Experimentally, LiOH (P4/nmm) has a formation enthalpy of -487.23 kJ/mol (298 K). r²SCAN predicts that lithium hydroxide (LiOH) (space group P4/nmm) has a formation enthalpy of -1.64 eV atom⁻¹. r2SCAN+rVV10 gives CdBi₂ (space group I4₁22) a formation enthalpy of 0.07 eV atom⁻¹. r²SCAN predicts that Tl₃BS₃ (space group P2₁/m) has a formation enthalpy of -0.52 eV atom⁻¹. r²SCAN predicts that Mg₂HfO₄ (space group C2/m) has a formation enthalpy of -3.24 eV atom⁻¹.